Computed values

According to HSE12, Ag4Hg2SiGeS2Te6 (Cm) (remark: doubtful: it includes the strain energy of another functional's geometry) has a ΔH<sub>mix</sub> relative to Ag<sub>2</sub>HgGeSTe<sub>3</sub> (Cm) and Ag<sub>2</sub>HgSiSTe<sub>3</sub> (Cm) of -0.061 meV per atom.